Simulation summary

At the r²SCAN level, CrPd6In (P4/mmm) (uniaxial strain ε = +1% along [100]) shows a net magnetization of 0.00 μB per atom.